First-principles data

formula; symmetry; system; theory; remark; result
amorphous In-Zn oxide (In:Zn = 5:1); -; "O atom (neighbours In at 2.00 Å (which has 4 O), In at 2.03 Å (5 O), In at 2.19 Å (5 O); 3.04 Å from the defect) at an O vacancy (charge +2; the missing O was bonded to 1 In and 2 Zn; nearest metals In at 2.4 Å, Zn at 2.4 Å, Zn at 2.7 Å, In at 3.6 Å and In at 3.7 Å)"; LAK on r2SCAN geometries; "such values missed their lab check; a learned potential made the glass"; "NQCC C_Q for ¹⁷O 5.43 MHz; EFG asymmetry parameter η 0.47"
elementary step cyclo[C(CH₂CH₃)(SiI)CHCHCHCH]* ⟶ cyclo[C(CH₂CH₃)(Si)CHCHCHCH]* + I* on the Ni-terminated (100) facet of δ-Ni₂Si in the cell setting b < a < c; -; -; harmonic transition-state theory on optB88-vdW//rev-vdW-DF2; the same calculation in rev-vdW-DF2 missed its lab check on barriers; "log10 of the forward rate constant in s⁻¹ at 200 °C 12.6; log10 of the forward rate constant in s⁻¹ at 300 °C 12.7; log10 of the forward rate constant in s⁻¹ at 400 °C 12.7; log₁₀(k_−1/s⁻¹), reverse step, per site with θ = 1 for each reacting adsorbate, T = 300 °C 4.1"
alpha-Al₂O₃; -; Zr atom occupying an Al lattice site (Zr_Al), charge -1, spin 1, about C3 symmetry, nucleus: Zr with 6 O at 2.12 to 2.23 Å, part of the defect and with the most spin; DD-PBE0 on HSE06 geometries; -; Voronoi spin population of the atom 1.337 electrons
clean Ru(0001) surface; -; "bis(ethylcyclopentadienyl)ruthenium adsorbed on a full inhibitor layer of benzotriazole (bound by benzotriazole → C6H5N3*; 1.9 per nm²), less one molecule per cell,, 1.57 nm² cell"; r2SCAN+rVV10; not checked against measurements; non-dissociative adsorption energy (negative if bound) -1.41 eV
reaction MoCp(CO)* → Mo(Cp)* + CO* on Mo(110); -; -; optB88-vdW//rev-vdW-DF2; "the same calculation in rev-vdW-DF2 missed its lab check; close to its periodic image, so may depend on the cell's size"; Ea from the adsorbed reactant 0.87 eV
ordered Ge₀.₂₅Si₀.₇₅; No. 115; Zn interstitial defect (Znᵢ), an ordered alloy; DFT-r2SCAN; may be far off, from a poor partition; "Q_Bader(Zn), q = +2 0.59 e; Q_Bader(Zn), q = +1 0.37 e; Q_Bader(Zn), q = 0 0.16 e"
gaseous MoCp2(NH2)2; -; name: diamidobis(cyclopentadienyl)molybdenum; ωB97X-D3(BJ); -; "shortest distance from the central molybdenum atom to a ligand carbon atom 2.273 angstrom; max. central atom-ligand distance d(Mo-C) 2.399 angstrom; center–ligand internuclear distance R(Mo–N) 2.069 angstrom; centroid–Mo–centroid angle of the Cp rings 138 deg; Cp-Mo-N angle (min.) 105 deg; largest Cg–Mo–N angle (Cg = Cp ring centroid) 108 deg"
Rh; No. 225; in biaxial tension in (100), equal strains in the plane, free along its normal; DFT-r2SCAN; run without spin, though a magnetic state lies lower at the highest stress; "E_strain at 0.8% biaxial strain 2.5 meV/atom; E_strain at 2% biaxial strain 15.1 meV/atom; E_strain at 4% biaxial strain 55.8 meV/atom; E_strain at 6% biaxial strain 116.0 meV/atom"
Al(C₂H₅)Cl₂* → Al(C₂H₅)Cl* + Cl* on Al/Ni-terminated NiAl(110); -; -; harmonic transition-state theory on optB88-vdW//rev-vdW-DF2; "the same calculation in rev-vdW-DF2 missed its lab check on barriers; the saddle has no imaginary mode on a rigid slab"; "log10 of the forward rate constant in s⁻¹ at 200 °C 8.2; log10 of the forward rate constant in s⁻¹ at 300 °C 9.0; log10 of the forward rate constant in s⁻¹ at 400 °C 9.5; log₁₀(k_−1/s⁻¹), reverse step, per site with θ = 1 for each reacting adsorbate, T = 300 °C 12.1; log10 of the probability of reaction per surface impingement from the gas at 300 °C 0.0"
bare Cu(111); -; "methoxo(methyl)bis(methylcyclopentadienyl)hafnium adsorbed on a full inhibitor layer of aniline (bound by aniline → C6H6N* + ½ H2; 5.4 per nm²), 1.48 nm² cell"; transition-state theory on r2SCAN+rVV10; "not checked against measurements; with estimated vibrations"; log10 k_des (k_des in s⁻¹) for desorption of the intact molecule at 150 °C 12.9
aqueous cleavage of the Si-O bond of Si(OSi(OH)3)(OH)2-OSi(OH)3 (a cluster model of SiO2) by HF2⁻; -; 3 further explicit waters, etchant at 1 mol/L, associative path; ωB97M-V/SMD//B3LYP-D4; this method missed its lab check; relative electronic energy of the product complex (separated reactants set to zero) -90.9 kJ/mol
aqueous cleavage of the B-O bond of B(OH)2-OSi(OH)3 (a cluster model of borosilicate glass) by water (helped by acetic acid); -; 3 further explicit waters, etchant at 1 mol/L, associative path; LC-ωPBE-D3(BJ)/SMD//B3LYP-D4; "this method missed its lab check; the change with temperature is unreliable"; log10(k_Eyring/s⁻¹) per bond at 80 °C with 1 mol/L etchant 4.3
non-crystalline AlOF; -; reaction Al* + 3 F* + C2H6(g) → Al vacancy + AlF2(C2H5)(g) + HF(g) at a top Al atom (originally bonded to 4 F and 2 O), in a rebuilt form of the surface, 1.39 nm² cell; rev-vdW-DF2//r2SCAN+rVV10; "r2SCAN+rVV10 missed its lab check on which materials etch; one site of one small amorphous model"; energy change of the overall reaction per etched atom 6.43 eV
Al₃Ni₂; No. 164; C bound to the Ni vacancy, C next to 4 Al; DFT-r2SCAN; -; "energy quantum of the softest of the three localised carbon vibrations with the host held fixed 39 meV; ħω_2 of C in the frozen host (ω1 ≤ ω2 ≤ ω3) 39 meV; highest vibrational mode energy ħω of C (host atoms fixed) 63 meV"
otherwise unpassivated GaN(101̄0) surface; -; "reaction CH3* → CH2* + H* (decomposition of an adsorbed fragment; the group's H moves to a surface N atom that is three or more bonds from its site, and its C atom bonds to a surface Ga atom that is two bonds from its site) at two bonded surface atoms (Ga-CH3 and N-H), 1.32 nm² cell"; r2SCAN+rVV10; -; "new H-N bond length in the product 1.02 angstrom; new C-Ga bond length in the product 2.04 angstrom"
wurtzite ZnO; No. 186; O vacancy defect (Vac_O), in its lowest form at each charge; DFT-r2SCAN; not checked against measurements; "P_min (q = 0), lowest principal value of the elastic dipole tensor Pij (P > 0 for expansion) -9.4 eV; intermediate eigenvalue of the elastic dipole tensor in charge state 0 (positive for lattice expansion) -9.4 eV; highest principal component of the elastic dipole tensor, P_max (charge state 0, positive for expansion of the host) -9.1 eV"
reactant-side complex on the gas-phase pathway from CH₃C(O)OH + cyclo[NHSiH₂NHSiH₂] to CH₃C(O)OSiH₂NHSiH₂NH₂; -; "singlet; second reactant: a molecular model of a silazane ring of two Si; surface modeled: silicon nitride"; ωB97X-D3(BJ); -; "H-O bond length (bond that breaks during the reaction) 1.00 angstrom; H-O Mayer bond order (bond broken by the reaction) 0.90; Si-N bond length (bond that breaks during the reaction) 1.77 angstrom; Si-N Mayer bond order (bond broken by the reaction) 0.97; distance between the H and N atoms that become bonded in the reaction 1.81 angstrom; H–N Mayer BO (bond made in the reaction) 0.13"
SiH₃SiH adsorbed on the Si-terminated (112) surface of tetragonal MoSi₂; -; -; optB88-vdW//rev-vdW-DF2; the same calculation in rev-vdW-DF2 missed its lab check; ΔE_form (ref. SiH₄(g) and H₂(g)) -0.72 eV
InPd; No. 221; -; DFT-PBEsol; not checked against measurements; "combined area of the spin-up and spin-down Fermi surfaces 34.5 Å⁻²; ⟨vF⟩ 11.0 ×10⁵ m/s; DOS at EF 0.341 states/(eV atom)"
single gas-phase pair of neutral Na and Au atoms; -; lowest electronic state found, spin-unrestricted; scalar-relativistic r2SCAN; -; "⟨S²⟩ at 2 Å 0.00; ⟨S²⟩ at 2.2 Å 0.00"
180° (112̄0) wall in R3c-structured Li₀.₈₄₁Na₀.₁₅₉NbO₃; -; the Y wall, one random arrangement of 220 sites; PBEsol on r2SCAN+rVV10 geometries; not checked against measurements; "DW energy 134 mJ/m²; mean barrier for sideways motion of the flat domain wall by one step 26 mJ/m²"
organosilicate glass (SiCOH) with CH3/Si = 1 (Si₂₂C₂₂O₃₃H₆₆ model); -; reaction Si-O + NH3 → Si-NH2 + H-O of one molecule with one Si-O bond, mean over 3 typical bonds; rev-vdW-DF2 on r2SCAN+rVV10 geometries; "the same calculation in r2SCAN+rVV10 missed its lab check on reaction energies; the glass is a bond-switching model"; energy of reaction from the separated gas molecule and glass, negative when energetically favored 0.51 eV
amorphous In-Ga oxide (In:Ga = 3:1); -; "hydroxyl's O at interstitial H (charge -1; with two electrons trapped on metals)"; LAK ΔSCF on r2SCAN geometries; "a learned potential made the glass; most sites may ionize in a larger cell; some sites aren't minima in HSE06; some sites include a lasting rearrangement of the glass; most sites are probably less stable than at charge +1"; O 1s ΔBE spread (1σ over 15 sites) 0.47 eV
4H-SiC; No. 186; La interstitial defect (Laᵢ), in the lowest form on its migration path; DFT-PBEsol; not checked against measurements; "lowest eigenvalue of the elastic dipole tensor in charge state +3, with the Fermi level at the VBM (positive for lattice expansion) 18.5 eV; middle eigenvalue of the elastic dipole tensor, charge state +3, EF at the valence band maximum (positive for lattice expansion) 43.2 eV; largest principal value of the elastic dipole tensor in charge state +3 with the Fermi level at the VBM (positive for lattice expansion) 45.8 eV"
the gas-phase ligand exchange AlH(CH3)2 + SiH2I2 → AlH(CH3)I + SiH2ICH3; -; -; r2SCAN-D4//ωB97X-D3(BJ); not checked against measurements; enthalpy of reaction at 298 K -86.0 kJ/mol
wurtzite ZnO with Cd on 25% of the cation sites; -; stress-free, one quasi-random Zn36Cd12O48 cell, single domain; DFT-r2SCAN; not checked against measurements; "piezoelectric modulus e33 1.39 C/m²; piezoelectric modulus e31 -0.65 C/m²; piezoelectric modulus e15 -0.51 C/m²; substrate-clamped piezoelectric coefficient (e31,f) -1.46 C/m²"
Ti₅Si₃; No. 193; Ptᵢ diffusion; PBEsol on r2SCAN geometries; not checked against measurements; "Em along [001] 0.46 eV; Em (3D) 2.93 eV; solution energy at the highest saddle point, relative to bulk Pt 0.70 eV"
adsorbed CH₃OH on Si-terminated C54-TiSi₂(111); -; -; detailed balance with unit sticking on optB88-vdW//rev-vdW-DF2; the same calculation in rev-vdW-DF2 missed its lab check on binding energies; "log10 of the desorption rate constant in s⁻¹ at 200 °C 11.7; log10 of the desorption rate constant in s⁻¹ at 300 °C 12.4; log10 of the desorption rate constant in s⁻¹ at 400 °C 12.9"
phenol adsorbed on Si0.5Ge0.5(100)-(2×1), with one H on each dimer atom; -; coverage 0.82 per nm², intact; r2SCAN+rVV10; one random arrangement of the alloy; "adsorption-induced deformation energy of the surface 0.01 eV; E_def(adsorbate) 0.00 eV; interaction energy of the deformed adsorbate and surface -0.37 eV; dispersion component of the adsorption energy from the nonlocal correlation functional -0.25 eV"
aqueous [CdF(H2O)5]⁺; -; octahedral, singlet; ωB97M-V/SMD//B3LYP-D4 with no outer waters; -; "WBI of the Cd-F bond 0.17; minimum cadmium–water Wiberg bond index 0.09; max. WBI(Cd–OH2) 0.10"
one Kr atom on free-standing graphene with a six-atom hole (one ring); -; -; r2SCAN+rVV10; r2SCAN+rVV10 missed its lab check on the few such cases measured; "ΔETS for permeation (vs. free gas) 0.46 eV; physisorption binding energy Eb (negative for a bound state) -0.148 eV; Ea for membrane permeation (from the physisorbed state) 0.60 eV"
non-crystalline SiO₂ with 4.1 surface OH groups per square nanometer; -; "reaction MoF6 → MoF5* + F* at a full inhibitor layer of (dimethylamino)trimethylsilane (bound by SiMe3(NMe2) + H* → SiC3H9* + C2H7N; 2.8 per nm²), 1.45 nm² cell"; r2SCAN+rVV10; "not checked against measurements; from a constrained structure, not a true saddle; includes a rearrangement of the surface; one patch of a glass that a learned potential made; the slab has a lower form"; "ΔE‡ relative to the separated reactants 0.52 eV; reaction barrier from the adsorbed state 0.88 eV"